First-principles data

Si(100)-(2×1), with one Cl on each dimer atom, one impact of a neutral 5 eV H atom, incident along the normal, aimed at a point 0.1 Å from the highest Si atom, on a line that passes 0.75 Å from Cl 1.9 Å above the top and 0.10 Å from Si at the top, slab at 0 K, at the moment of the greatest force on the projectile / RPBE on r2SCAN geometries (remark: not checked against measurements; one trajectory, not a mean) / PE vs. resting slab + distant projectile 4.09 eV